Within PBEsol+DMFT, Hf4CrN3 in P63/mmc is found to have a largest lasting magnetic moment of any d shell in the paramagnetic regime of 3.244 μB and a largest instantaneous d-shell moment m_inst of 3.596 μB.
Within PBEsol+DMFT, a Fe dopant on an Al site in NiAs-type AlAs (1 in every 18 substituted) is found to have a largest lasting magnetic moment of any d shell in the paramagnetic regime of 2.033 μB and a largest instantaneous d-shell moment m_inst of 2.401 μB.
Within PBEsol+DMFT, a neutral Pd-on-Te antisite defect (4-fold site) in Pd3Te8 in R-3, rhombohedral (33 atoms per supercell) is found to have a largest lasting magnetic moment of any d shell in the paramagnetic regime of 0.033 μB and a largest instantaneous d-shell moment m_inst of 0.814 μB.
ErNiC2 in Amm2 was studied in PBEsol+DMFT, where its largest lasting magnetic moment of any d shell in the paramagnetic regime equals 0.029 μB, its largest instantaneous d-shell moment m_inst equals 1.060 μB and its m*/m_band equals 1.075.
A neutral Pd vacancy in CoPdZr4 in P4/mcc, tetragonal (24 atoms per supercell) was studied in PBEsol+DMFT, where its largest lasting magnetic moment of any d shell in the paramagnetic regime equals 0.137 μB and its largest instantaneous d-shell moment m_inst equals 1.448 μB.
The (110) surface of LiTaCoAl in F-43m (4.2 Å film) was studied in PBEsol+DMFT, where its largest lasting magnetic moment of any d shell in the paramagnetic regime equals 0.234 μB, its largest instantaneous d-shell moment m_inst equals 1.432 μB and its m*/m_band equals 1.135.
Within PBEsol+DMFT, KCrC4H4O10 in C2/m, monoclinic is found to have a largest lasting magnetic moment of any d shell in the paramagnetic regime of 2.950 μB and a largest instantaneous d-shell moment m_inst of 3.087 μB.
Within PBEsol+DMFT, a Ga dopant on an Al site in L21 AlCu2Ti (1 in every 8 substituted) is found to have a largest lasting magnetic moment of any d shell in the paramagnetic regime of 0.154 μB and a largest instantaneous d-shell moment m_inst of 1.662 μB.
Within PBEsol+DMFT, CoO4V in C2/m, monoclinic is found to have a largest lasting magnetic moment of any d shell in the paramagnetic regime of 0.059 μB and a largest instantaneous d-shell moment m_inst of 1.440 μB.
Within PBEsol+DMFT, a sheet of MnAsSe4 is found to have a largest lasting magnetic moment of any d shell in the paramagnetic regime of 2.557 μB and a largest instantaneous d-shell moment m_inst of 2.923 μB.
Within PBEsol+DMFT, a Mn dopant on a Pt site in NiAs-type PtSn (25% Mn doping) is found to have a largest lasting magnetic moment of any d shell in the paramagnetic regime of 3.282 μB and a largest instantaneous d-shell moment m_inst of 3.469 μB.
Within PBEsol+DMFT, AlFe4Hf in F-43m, cubic is found to have a largest lasting magnetic moment of any d shell in the paramagnetic regime of 1.082 μB and a largest instantaneous d-shell moment m_inst of 2.043 μB.